HfO2 (Pca21), La on Hf's site next to Si on Hf's site, charge 0, spin 1/2, about C1 symmetry, nucleus: Hf with 7 O at 2.05 to 2.23 Å, 2.23 Å from the atom with the most spin | PBEsol on HSE06 geometries (remark: a lower, rearranged state exists; the electron may be partly the host's own) | Voronoi spin population of the atom -0.008 electrons
3C-SiC, Cu_Si, 3C polytype, charge -1, spin 1, about C3v symmetry, nucleus: C with 4 Si at 1.88 to 1.90 Å, 4.77 Å from the atom with the most spin, mean of 6 alike | r2SCAN on HSE06 geometries | Voronoi spin population of the atom 0.032 electrons